compound  case  method  remark  result
initially bare amorphous Al2O3, after adsorbing 7.2 HCl per nm²  1.11 nm² cell  r2SCAN+rVV10  a rebuilt layer, which a real surface needn't reach; one patch of a glass that a learned potential made  mean net atomic charge (Bader) before modification, surface O that gains 1 added H neighbours -1.70 e; Q_Bader (mean, after modification) of surface O bonded to 1 added H -1.52 e; d_bb(O–Al), mean over intact back bonds, before modification, surface O bonded to 1 added H 1.748 Å; mean bond distance from surface O carrying 1 added H to its back-bonded Al neighbours, intact bonds, after modification 1.833 Å
polar orthorhombic (space group No. 29) ZrO2 co-substituted with Gd (3.12% of cation sites) and Sc (3.12% of cation sites) plus compensating O-site vacancies (1.56% of O sites)  stress-free, one quasi-random Zr30GdScO63 cell  HSE06 hybrid DFT  not checked against measurements; 4f levels left out  theoretical bandgap energy (counting any defect levels) 5.02 eV